Simulation summary

Q: What does strained cells' stresses (r²SCAN) give for tetragonal HgLi₂SiSe₄ [I4̄2m]?
A: The P-wave modulus (AMSET input) is 60 GPa.

Task: estimate the anisotropic Eliashberg theory in r²SCAN result for orthorhombic Ga₄NiDy [Cmcm].
Answer: superconducting transition temperature from anisotropic Eliashberg theory in r2SCAN, including any correction for spin-orbit coupling 0.4 K

Task: estimate the MPB, on r²SCAN with the gap of HSE06 result for orthorhombic MoSr₃N₄ [Pbca].
Answer: short-wavelength limit of anomalous group-velocity dispersion in a waveguide 750 nm

Task: estimate the r²SCAN result for LaAgOTe [P4/nmm].
Answer: a-axis lattice thermal conductivity at 300 K (r2SCAN, phonon BTE) 1.72 W/m·K, r2SCAN lattice thermal conductivity κ_L in the b direction at 300 K from the phonon Boltzmann equation 1.72 W/m·K, c-axis lattice thermal conductivity at 300 K from the Boltzmann transport equation with r2SCAN 0.67 W/m·K, Λ_50 at 300 K (phonon BTE, r2SCAN) 3.1 nm, mean κ_lat at 300 K with no phonon–isotope scattering (r2SCAN phonon BTE) 1.37 W/m·K and τ_4ph⁻¹/τ_tot⁻¹ for heat-carrying modes (r2SCAN-BTE, T = 300 K) 13.4 %

Experiment gives Cu2SrGeS4 (trigonal) a band gap of 2.8 eV.
Task: estimate the HSE06 result for tetragonal Cu₂SrGeS₄ [I4̄2m].
Answer: theoretical bandgap 1.87 eV

Task: estimate the G0W0 from r²SCAN result for AlZr₂N MAX phase.
Answer: G0W0 electron lifetime at 2 eV 7.6 fs, electron inelastic mean free path λ at 2 eV in the G0W0 approximation 3.1 nm, electron inelastic mean free path λ at 5 eV in the G0W0 approximation 0.6 nm, G0W0 hole lifetime at 2 eV 5.5 fs and hole λ_inel (2 eV, G₀W₀) 1.82 nm

Q: What does r²SCAN+rVV10 give for monoclinic ordered SiTe₀.₅S₀.₅ [Pm]?
A: The bulk modulus B_0 is 25 GPa.

Task: estimate the r²SCAN result for the (101) surface of W2C [Pbcn].
Answer: surface energy per unit area 2.93 J/m2

Task: estimate the DD-r²SCANH with spin-orbit coupling result for tetragonal Ga₂SiTe [I4̄2d].
Answer: bandgap difference (lowest direct − fundamental, DD-r2SCANH) 0.15 eV

Task: estimate the r²SCAN+rVV10 result for HfGe [Pnma].
Answer: median-to-maximum ratio of the plasma frequencies along the three principal axes 0.98, solar absorptance α_s (flat surface) 45 %, daylight transmittance at a film thickness of 10 nm 25 %, plasmonic quality factor −ε_1/ε_2 at 633 nm 0.00, reflectance at 633 nm 51 % and polarization-dependent reflectance difference (633 nm) 6 points

Q: What does r²SCAN give for trigonal ZnNi₂Si₂ [P3̄m1]?
A: The theoretical bandgap is 0.00 eV.

Task: estimate the perturbation theory (r²SCAN) result for trigonal ZnMg₂As₂ [P3m1].
Answer: electronic relative permittivity ε_el provided to AMSET 10.8

Q: What does r²SCAN give for a (011̄2) slab of rhombohedral AlFe₅Mn₂ [R3̄m]?
A: The surface energy per unit area is 2.07 J/m2.

Task: estimate the HSE06 with spin-orbit coupling where it matters, averaged at 300 K result for orthorhombic InPrRa₂Se₅ [Cmc2₁] (remark: without spin-orbit coupling).
Answer: HSE06 mean hole effective mass m_h* 0.84 m_0

Task: estimate the r²SCAN result for AgCuZnSiTe4 [I-4].
Answer: modulus of rigidity (G) 22 GPa and E 57 GPa

Task: estimate the r²SCAN result for monoclinic InBa₂Li₂ [C2/c].
Answer: D_calc 3.79 g/cc, formation energy with respect to competing phases 10 meV per atom, E_coh 2.19 eV atom⁻¹ and electronic DOS g(E_F) 0.33 per eV per atom

Q: What does r²SCAN, from the Fermi surface give for B2 RuSc?
A: The average Drude plasma frequency is 7.64 eV.

Task: estimate the r²SCAN+rVV10 result for orthorhombic Tl₂Li₂GeTe₄ [Ibam].
Answer: D_calc 6.04 g/cc, formation energy with respect to competing phases 34 meV per atom and E_coh 2.97 eV atom⁻¹

Q: What does r²SCAN+U give for rhombohedral WMnMg₂O₆ [R3]?
A: The theoretical Kane parameter E_p for the transition across the lowest direct bandgap is 0.16 eV, the theoretical blueshift of the optical absorption onset from the electronic band gap is 0.06 eV, the refractive-index anisotropy at 589 nm is 0.022 and the RI at 589 nm is 2.43.

Q: What does r²SCAN give for hexagonal Mn₃W₂Si [P6₃/mmc]?
A: The modulus of rigidity (G) is 158 GPa and the E is 391 GPa.

Q: What does HSE06 give for monoclinic BiSr₄I₅ [C2/m]?
A: The theoretical bandgap is 1.98 eV.

Q: What does r²SCAN give for CuGa2AsS2 [I-4m2]?
A: The atomic volume is 20.0 Å3/atom.

Q: What does HSE06 give for tetragonal ordered Ge₀.₂₅Si₀.₇₅ [P4̄m2]?
A: The atomic volume is 20.7 Å3/atom.

Task: estimate the r²SCAN+rVV10 result for a (001) slab of tetragonal ordered ZnTe₀.₂₅Se₀.₇₅ [I4̄2m].
Answer: surface energy per unit area 0.67 J/m2